DFT results

He in an interstitial position in Ta₆Ir₇Ge₂As₅ (P1, no. 1) was studied in DFT (r2SCAN) (remark: in a cell of 20 atoms), where its binding energy of one added He atom equals -0.68 eV and its volume that one added He atom takes up equals 2.5 Å³.
He in an interstitial position in Sc₆Nb₃C₈ (P1, no. 1) was studied in DFT (r2SCAN), where its binding energy of one added He atom equals -0.86 eV, its volume that one added He atom takes up equals 3.2 Å³ and its change of the cell's net moment with one He atom added equals -0.91 μB.
He in an interstitial position in YAl₃C₃ (P-31m, no. 162) was studied in DFT (r2SCAN), where its binding energy of one added He atom equals -0.56 eV, its volume that one added He atom takes up equals 1.7 Å³ and its change of the cell's net moment with one He atom added equals 0.00 μB.
He in an interstitial position in Lu₃AlN (Pm-3m, no. 221) was studied in DFT (r2SCAN), where its binding energy of one added He atom equals -2.60 eV, its volume that one added He atom takes up equals 6.7 Å³ and its change of the cell's net moment with one He atom added equals 0.00 μB.
Interstitial He in Ti4N5 (C2/m) was studied in DFT (r2SCAN) (remark: in a cell of 18 atoms), where its binding energy of one added He atom equals -1.07 eV and its volume that one added He atom takes up equals 2.1 Å³.
Interstitial He in Ta5Sn2C4 (P-3m1) was studied in DFT (r2SCAN), where its binding energy of one added He atom equals -0.34 eV, its volume that one added He atom takes up equals 65.4 Å³ and its change of the cell's net moment with one He atom added equals 0.00 μB.
Within DFT (r2SCAN), interstitial He in Nb5Ge4 (P1) is found to have a binding energy of one added He atom of -1.18 eV, a volume that one added He atom takes up of 3.4 Å³ and a change of the cell's net moment with one He atom added of 0.00 μB.
Within DFT (r2SCAN), He in an interstitial position in Al₂(CN₂)₃ (C2/m, no. 12) (remark: in a cell of 22 atoms) is found to have a binding energy of one added He atom of -0.48 eV and a volume that one added He atom takes up of 4.6 Å³.